| compound | space group | system | theory | surface energy [J/m²] |
|---|---|---|---|---|
| PdAu6In2 | C2/m | (001) surface, 8.0 Å film | DFT-PBEsol | 1.14 |